Computed values

Compound; System; Functional; Remark; E_seg relative to a substitutional site in bulk Ru (negative if bound) [eV]
Co atom at the [1-100]-axis symmetric tilt grain boundary on the (11-21) plane of hcp Ru; Ru-site substitution at the site of greatest compression, GB area per solute 0.84 nm²; r²SCAN; this method missed its lab check; -0.13